Within r2SCAN ΔSCF on r2SCAN+rVV10 geometries, a surface Mo atom (bonded to H and 10 Mo, and to Si of the adsorbate; level with the adsorbate-free surface's top heavy atom; one of 3 alike) beside reacted SiH3(NMe2) (split into C2H6NSi (on Mo) and 3 × H (on Mo)) on bare Mo(110) (coverage 0.89 per nm²) (remark: its lab check passed, but had no case like this; other products may be lower) is found to have a Mo 3d5/2 BE (vs. EF, one-point calibration to experiment) of 227.66 eV, a Mo 3d5/2 binding energy shift relative to the substrate peak of -0.24 eV, an initial-state part of BE(Mo 3d5/2) − BE(substrate Mo 3d5/2) of -0.22 eV and a ΔBE_final(Mo 3d5/2) vs. substrate peak of -0.02 eV.